DFT results

Formula  Space group  Case  Method  Hybrid-DFT (HSE06) adsorption energy for *H [eV]  Hybrid-DFT (HSE06) adsorption energy for *Cl [eV]  HSE06 adsorption energy of H relative to that of Cl [eV]
Mo2Ga2C  P63/mmc  (0001) surface  the study of adsorption in HSE06 (starting from r2SCAN's structures)  -0.57  -1.45  0.88